DFT results

| compound | system | theory | remark | adsorption energy before reaction (negative if bound) [eV] | overall reaction energy, from the separated reactants to the product [eV] |
|---|---|---|---|---|---|
| otherwise H-saturated Si(001)(2×1) | reaction PH2C(CH3)3(g) → PHC(CH3)3* + H* (dissociative adsorption) at the two atoms of one dimer (bare Si and bare Si), 2.36 nm² supercell | r2SCAN+rVV10 | not checked against measurements | -1.64 | -2.63 |